Simulation summary

Ba$_{2}$SrTe$_{3}$ in P$\bar{3}$m1 by r2SCAN+rVV10 -> average volume per atom 41.0 Å^3/atom
In$_{2}$TeSe$_{4}$ in I4/m, at 600 K by r2SCAN+rVV10 -> grain-interior phonon thermal conductivity parallel to a at 100 nm grain size 1.0 W m⁻¹ K⁻¹, lattice contribution to the thermal conductivity along b within one grain of size 100 nm 1.0 W m⁻¹ K⁻¹, c-axis κ$_{ph}$ within one 100 nm crystallite 1.4 W m⁻¹ K⁻¹
ferrobustamite (Ca$_{5}$FeSi$_{6}$O$_{18}$) by r2SCAN+U -> mean on-site force constant Φ$_{ii}$ of Ca 141 N/m, mean on-site force constant Φ$_{ii}$ of Fe 139 N/m, mean on-site force constant Φ$_{ii}$ of Si 751 N/m, mean on-site force constant Φ$_{ii}$ of O 316 N/m
BaLa$_{2}$Cr$_{2}$O$_{7}$ in I4/mmm by r2SCAN+U -> mean on-site force constant Φ$_{ii}$ of Ba 128 N/m, mean on-site force constant Φ$_{ii}$ of La 198 N/m, mean on-site force constant Φ$_{ii}$ of Cr 343 N/m, mean on-site force constant Φ$_{ii}$ of O 165 N/m